First-principles data

At the DFT (r2SCAN) level, an O vacancy with added F near the interface of orthorhombic HfO2(100) on amorphous SiO2 (0.7 Å into the orthorhombic HfO2 from interface 1) (remark: one site in one model; shallow levels aren't counted) shows a stable charge across the gap of orthorhombic HfO2 of 1 e.